DFT results

Task: estimate the SG4 result for beta-TiCu<sub>3</sub> (uniaxial strain ∥ [100]: -0.5%).
Answer: V/N 12.5 Å3/atom

Task: estimate the DFT (LDA) result for CuPt<sub>4</sub> in I4/m.
Answer: V/N 14.2 Å3/atom

Task: estimate the SevenNet-l3i5+D3(BJ) (machine-learned potential) result for SrZn<sub>2</sub>F<sub>6</sub> in C2/m.
Answer: V/N 15.1 Å3/atom

Q: What does DFT (LDA) give for V<sub>2</sub>GaC MAX phase?
A: The V/N is 11.4 Å3/atom.